Crystal & Space group & Functional & Static dielectric constant \\
\hline
Sr$_{2}$BN$_{2}$Cl & No. 166 & PBEsol & 7.9 \\